DFT results

Ga–O bond cleavage in GaCl2(H2O)-OGa(OH)2(H2O) (a cluster model of Ga2O3) by H2O2 in aqueous solution with the reagent's O–O bond left intact, 3 additional explicit water molecules, 1 M etchant, pathway in which the metal first binds the incoming group
functional: ωB97M-V/C-PCM//B3LYP-D4
remark: this method missed its lab check; the metal has fewer neighbors than in many solids, so may react far more easily than its film; the metal may hold too few waters; ωB97M-V's barriers on metals are below measured ones; forms with a further bridge, which can be much lower, were left out
Gibbs energy barrier at 25 °C (largest rise from the reactants or any minimum reached first): 27.9 kJ/mol
log10 of the Eyring rate per bond in s⁻¹ (25 °C, 1 mol/L of etchant): 7.9

the aqueous oxidation of the Si-H bond of SiF3-H by H2O2 with NH3, 3 further explicit waters, etchant at 1 mol/L, its parts already together, an alternative to the lowest path found, multistep oxidation
functional: LC-ωPBE-D3(BJ)/SMD//B3LYP-D4
remark: this method missed its lab check; rough, as a constrained structure stands in for a saddle
Gibbs energy barrier at 25 °C (largest rise from the reactants or any minimum reached first): 111.2 kJ/mol

aqueous cleavage of the Si-O bond of Si(CH3)(OH)2-OSiH3 (a cluster model of a low-k organosilicate) by H2O2 (keeping its O-O bond), associative pathway, 3 additional explicit waters, etchant concentration 1 mol/L
functional: LC-ωPBE-D3(BJ)/SMD//B3LYP-D4
remark: this method missed its lab check
Gibbs energy barrier at 25 °C (largest rise from the reactants or any minimum reached first): 104.0 kJ/mol
log10 of the Eyring rate per bond in s⁻¹ (25 °C, 1 mol/L of etchant): -5.4

wet-etch step in which H3PO4 in water breaks the Ta-O bond of the Ta2O5 cluster model TaO(OH)2-OTaO(OH)2, no extra explicit H2O, [etchant] = 1 M, pathway where the new group coordinates to the metal first
functional: PBE0-D3(BJ)/SMD//B3LYP-D4
remark: this method missed its lab check; the metal has fewer neighbors than in many solids, so may react far more easily than its film; the metal may hold too few waters; ωB97M-V's barriers on metals are below measured ones; forms with a further bridge, which can be much lower, were left out
Gibbs energy barrier at 25 °C (largest rise from the reactants or any minimum reached first): 61.5 kJ/mol
log10 of the Eyring rate per bond in s⁻¹ (25 °C, 1 mol/L of etchant): 2.0

water-induced Al–N bond scission in aqueous Al(OH)2(H2O)-NH2 (a molecular model of AlN), hydrolysis in pure water, 3 additional explicit water molecules
functional: ωB97M-V/SMD//B3LYP-D4
remark: this method missed its lab check; the metal has fewer neighbors than in many solids, so may react far more easily than its film; the metal may hold too few waters; ωB97M-V's barriers on metals are below measured ones
Gibbs energy barrier at 25 °C (largest rise from the reactants or any minimum reached first): 34.3 kJ/mol
log10 of the Eyring rate per bond in s⁻¹ (25 °C, in pure water): 6.8

aqueous reaction Si(OH)2F-NHSiH3 + H2F3⁻ (Si–N scission, SiN_x cluster model), associative pathway, 3 additional explicit waters, etchant concentration 1 mol/L
functional: PBE0-D3(BJ)/SMD//B3LYP-D4
remark: this method missed its lab check; ωB97M-V's Si-N barriers are far below those from measured etch rates
Gibbs energy barrier at 25 °C (largest rise from the reactants or any minimum reached first): 50.3 kJ/mol
log10 of the Eyring rate per bond in s⁻¹ (25 °C, 1 mol/L of etchant): 4.0

splitting of the Ge–N bond of GeF3-NH2 (a molecular model of the oxidised surface of germanium nitride) on reaction with H3PO4 in water, associative pathway, 3 additional explicit waters, etchant concentration 1 mol/L
functional: ωB97M-V/SMD//B3LYP-D4
remark: this method missed its lab check
Gibbs energy barrier at 25 °C (largest rise from the reactants or any minimum reached first): 90.8 kJ/mol
log10 of the Eyring rate per bond in s⁻¹ (25 °C, 1 mol/L of etchant): -3.1

the aqueous cleavage of the Ge-Si bond of Ge(SiH3)(OH)F-SiH3 (a cluster model of SiGe) by F⁻, 3 further explicit waters, etchant at 1 mol/L, associative path
functional: ωB97M-V/C-PCM//B3LYP-D4
remark: this method missed its lab check; B3LYP-D4 and ωB97M-V disagree, so the saddle may be misplaced; ωB97M-V's barriers for Ge and SiGe are far above those from measured etch rates
Gibbs energy barrier at 25 °C (largest rise from the reactants or any minimum reached first): 121.0 kJ/mol
log10 of the Eyring rate per bond in s⁻¹ (25 °C, 1 mol/L of etchant): -8.4

aqueous cleavage of the Si-Ge bond of Si(OH)-Ge at a corner of a ten-atom cage cut from silicon and capped with H, as on a (111) face, with Si elsewhere (a cluster model of SiGe) by OH⁻, adduct-free direct pathway, 1 M etchant, 3 added explicit waters
functional: ωB97M-V/SMD//B3LYP-D4
remark: this method missed its lab check; ωB97M-V's barriers for Ge and SiGe are far above those from measured etch rates
Gibbs energy barrier at 25 °C (largest rise from the reactants or any minimum reached first): 59.5 kJ/mol
log10 of the Eyring rate per bond in s⁻¹ (25 °C, 1 mol/L of etchant): 2.4
log10 of the second-order Eyring rate constant per bond in L mol⁻¹ s⁻¹ (25 °C, dilute limit): 5.5

Si-C bond scission of SiF3-CH2F by water in aqueous solution (cluster model of an as-made or plasma-exposed low-k film), +3 explicit H2O, pure H2O, associative
functional: LC-ωPBE-D3(BJ)/SMD//B3LYP-D4
remark: this method missed its lab check
Gibbs energy barrier at 25 °C (largest rise from the reactants or any minimum reached first): 128.2 kJ/mol
log10 of the Eyring rate per bond in s⁻¹ (25 °C, in pure water): -9.7

the aqueous oxidation of the Si-Si bond of Si(OH)3-SiH2SiH3 (a cluster model of silicon) by H2O2, 3 further explicit waters, etchant at 1 mol/L, multistep oxidation
functional: LC-ωPBE-D3(BJ)/SMD//B3LYP-D4
remark: this method missed its lab check
Gibbs energy barrier at 25 °C (largest rise from the reactants or any minimum reached first): 130.5 kJ/mol
log10 of the Eyring rate per bond in s⁻¹ (25 °C, 1 mol/L of etchant): -10.1

the aqueous cleavage of the Si-N bond of Si(OH)3-NH2 (a cluster model of silicon nitride) by water (helped by HF), 3 further explicit waters, etchant at 1 mol/L, an alternative to the lowest path found, associative path
functional: r2SCAN-D4/SMD//B3LYP-D4
remark: this method missed its lab check; ωB97M-V's Si-N barriers are far below those from measured etch rates
Gibbs energy barrier at 25 °C (largest rise from the reactants or any minimum reached first): 15.7 kJ/mol

aqueous-phase Si–H scission of SiH(OH)2-H by the HF2⁻ ion, associative pathway, 3 additional explicit waters, etchant concentration 1 mol/L
functional: PBE0-D3(BJ)/SMD//B3LYP-D4
remark: this method missed its lab check
Gibbs energy barrier at 25 °C (largest rise from the reactants or any minimum reached first): 49.6 kJ/mol
log10 of the Eyring rate per bond in s⁻¹ (25 °C, 1 mol/L of etchant): 4.1

Ge-Si bond breaking by NH2O⁻(aq) in SiGe modeled as a Ge(SiH3)2(OH)-SiH3 cluster, associative pathway, 3 additional explicit waters, etchant concentration 1 mol/L
functional: LC-ωPBE-D3(BJ)/SMD//B3LYP-D4
remark: this method missed its lab check; ωB97M-V's barriers for Ge and SiGe are far above those from measured etch rates
Gibbs energy barrier at 25 °C (largest rise from the reactants or any minimum reached first): 103.7 kJ/mol
log10 of the Eyring rate per bond in s⁻¹ (25 °C, 1 mol/L of etchant): -5.4

Ge(OGeH3)(GeH3)2-GeH3 + HF2⁻ in water, Ge-Ge bond cleavage (cluster model of native-oxide-capped germanium), adduct-free direct pathway, 1 M etchant, 3 added explicit waters
functional: PBE0-D3(BJ)/SMD//B3LYP-D4
remark: this method missed its lab check; ωB97M-V's barriers for Ge and SiGe are far above those from measured etch rates
Gibbs energy barrier at 25 °C (largest rise from the reactants or any minimum reached first): 128.2 kJ/mol
log10 of the Eyring rate per bond in s⁻¹ (25 °C, 1 mol/L of etchant): -9.7

the aqueous cleavage of the Si-H bond of SiH(GeH3)2-H (a cluster model of SiGe) by water (helped by NH3), 3 further explicit waters, etchant at 1 mol/L, an alternative to the lowest path found, associative path
functional: ωB97M-V/SMD//B3LYP-D4
remark: this method missed its lab check
Gibbs energy barrier at 25 °C (largest rise from the reactants or any minimum reached first): 106.4 kJ/mol